Crystal; Space group; Case; Method; Surface energy [J/m²]
YCuOSe (100) surface; P4/nmm; 9.6 Å thick layer; r2SCAN+D3(BJ)-ATM; 1.2
Co5Si; P4/mmm; (101) surface, 9.9 Å film; r2SCAN; 2.5